First-principles data

PbCaZr2O6 (space group P4/mmm); rev-vdW-DF2 (remark: doubtful); hole mass (harmonic mean over directions) 1.862 m_e
ordered Cs₀.₅K₀.₅F (space group P4/mmm); PBE (remark: doubtful); hole mass (harmonic mean over directions) 1.787 m_e
gold aluminum titanium oxide AuAlTi₂O₆ (space group Pmm2), at 5 GPa; LDA+U (remark: doubtful); hole mass (harmonic mean over directions) 2.897 m_e
AlB₃N₄ (space group Amm2), at 1 GPa; rVV10 (remark: doubtful); hole mass (harmonic mean over directions) 1.352 m_e